Calculated properties

Calculations on Rb2ZrW3O12 (space group No. 5) with r²SCAN yield an energy of formation of -2.61 eV/atom.
With r²SCAN, we obtain for TaNb6Mo3 (space group No. 11) an energy of formation of -0.08 eV/atom.
Calculations on Sr6Ga2Al (space group No. 71) with r²SCAN yield an energy of formation of -0.24 eV/atom.
With r2SCAN+U, we obtain for Ba4Ta3VO12 (space group No. 229) an energy of formation of -3.26 eV/atom.